DFT results

PbSnRu in Ima2, no. 46 / LDA (remark: doubtful: it includes the strain energy of another functional's geometry) / excess enthalpy over a mechanical mixture of I4/mcm RuSn2 and I4/mcm RuPb2 15.85 meV per atom